{"formula": "CaAs2O4", "sg": "I4/mmm", "xc": "DFT (r2SCAN)", "mean atomic volume [A^3/atom]": 13.0}